Compound	Space group	System	Theory	a [Å]	Lattice parameter c [Å]	Average bond length at the dopant site (12 nearest neighbors) [Å]	per-atom volume change ΔV/V0 [%]
V2AlC MAX phase	P63/mmc	In substituting for Al, 1 in 8	r²SCAN	2.900	13.18	2.841	1.572